Computed values

Formula, Space group, Functional, Volume per atom [Å³ per atom]
Ba2HfMoO6, "I4/mmm, no. 139", r²SCAN+U, 14.1